## CoNb5(100) [Cmmm], slab thickness = 9.1 Å
MACE-MPA-0 (machine-learned potential) results
surface energy: 2.02 J/m²

## BeCdHgS3(11-20) [P3m1], slab thickness = 7.8 Å
HSE06 hybrid DFT results
surface energy: 0.10 J/m²

## Hf2IrSi2(100) [P4/mbm], slab thickness = 9.3 Å
r2SCAN meta-GGA results
surface energy: 2.16 J/m²

## Mo2TaTi(110) [Cmcm], slab thickness = 10.3 Å
PET-OMAD-S (machine-learned potential) results
surface energy: 2.90 J/m²